First-principles data

Compound & Symmetry & Theory & Energy of formation [eV/atom] \\
\hline
CaTiAs$_{2}$ & R$\bar{3}$m & r2SCAN & -1.18 \\